Computed values

Q: What does r²SCAN give for K2HgSnTe4 in I-42m?
A: The calculated band gap is 0.77 eV.

Task: estimate the r²SCAN result for Sc4CoGe8 in Pmm2.
Answer: magnetic moment 0.00 μB per atom

Task: estimate the r²SCAN+U result for Cu2NiTeO6 in Ibca.
Answer: B_0 167 GPa

Q: What does r²SCAN give for Ag2HgTeBr2 in Cmc21?
A: The magnetic moment is 0.00 μB per atom.

Q: What does r²SCAN+rVV10 give for BaRh2Ge4S6 in Pbca?
A: The crystallographic density D_x is 5.34 g/cc, the energy relative to competing phases is 1 meV atom⁻¹ and the cohesive energy is 4.64 eV atom⁻¹.
In the lab, BaRh2Ge4S6 (orthorhombic) shows a density of 5.36 g/cm³ (calculated from X-ray cell).

Q: What does r²SCAN give for FeCo3B4 in Pm?
A: The volumetric strain ΔV/V_0 due to filling with H is 3.8 %, the avg. E_bind per interstitial H atom is -1.20 eV, the hydrogen atoms accommodated per host formula unit is 1, the energy above competing phases after full H insertion is 157 meV atom⁻¹ and the average volume change per H atom added is 2.36 Å^3.

Q: What does r²SCAN+DMFT at 600 K with a fixed double counting, paramagnetic give for Ti5TaC6 in C2/m?
A: The paramagnetic DMFT band gap is 0.0 eV, the effective mass enhancement from dynamical mean-field theory is 1.05, the DMFT Sommerfeld coefficient per mole of formula units is 5.4 mJ/(mol K²), the largest instantaneous local magnetic moment along one axis from DMFT is 1.48 μB and the largest screened local moment along one axis from paramagnetic DMFT is 0.01 μB.

Q: What does r²SCAN give for TaSi in Immm?
A: The B_0 is 191 GPa.

Q: What does r²SCAN+rVV10 give for IrSbS in Pca21?
A: The exothermicity of the O2 uptake reaction is 3.78 eV per molecule and the O2 uptake by weight in the first reaction step is 9.2 %.

Task: estimate the r²SCAN result for V3P in P4_2/n.
Answer: calculated band gap 0.00 eV

Task: estimate the r²SCAN+U result for MgNi2F6 in P42/mnm.
Answer: max. atomic moment 1.75 μB, net magnetization 0.00 T and energy of the lowest non-ferromagnetic order relative to the ferromagnetic state -8 meV per magnetic atom

Task: estimate the r²SCAN result for the (301) surface of TiRh8 in I4/mmm.
Answer: specific surface energy 2.20 J/m²

Q: What does r²SCAN give for the (107) face of La2Cu6P5 in I4/mmm?
A: The electron work function is 4.30 eV.

Task: estimate the r²SCAN result for Sc6SbSe4 in Cmcm.
Answer: mean atomic volume 21.4 Å³ per atom

Q: What does r²SCAN give for CrNiSi in Pnma?
A: The magnetic moment is 0.00 μB per atom.

Q: What does G₀W₀@HSE06 with spin-orbit coupling give for CaSn4Te5 in R-3m (start: HSE06)?
A: The classification margin from one-shot GW is 0.52 eV and the E_inv (G0W0, negative for inverted bands) is 0.52 eV.

Task: estimate the derived from the RPA on the spins' coupling (on r²SCAN+U's orbitals) result for MnC6O2N6H8 in C2/m (remark: too small to rank the orders).
Answer: ΔE_RPA = E(FM) − E(lowest antiparallel order) -0.4 meV per magnetic atom

Q: What does r²SCAN give for the (111) face of Ti2Ge3 in Cmce?
A: The specific surface energy is 1.30 J/m².

Q: What does HSE06, with r²SCAN's spin-orbit correction give for As2TeS2 in C2?
A: The calculated absorber band gap in the cell is 1.59 eV.

Q: What does r²SCAN give for BaRuO4 in P2_1/c?
A: The mean atomic volume is 17.2 Å³ per atom.

Task: estimate the r²SCAN result for ScHf5N5 in C2/m.
Answer: magnetic moment 0.00 μB per atom

Q: What does r²SCAN+rVV10 give for KLi2(OH)3 in Cmcm?
A: The mean atomic volume is 9.7 Å³ per atom.

Task: estimate the r²SCAN result for CsSbSe2 in P2_1/c.
Answer: magnetic moment 0.00 μB per atom

Task: estimate the r²SCAN result for NbCoSn in F-43m.
Answer: energy of the ZrBeSi-type phase relative to this phase 247 meV atom⁻¹